monoclinic hafnium dioxide, Ba_{Hf}–Sn_{Hf} complex, charge -2, atom: Ba with 7 O at 2.39 to 2.65 Å, part of the defect; r2SCAN meta-GGA; Ba Bader charge q (ground state) 1.56 e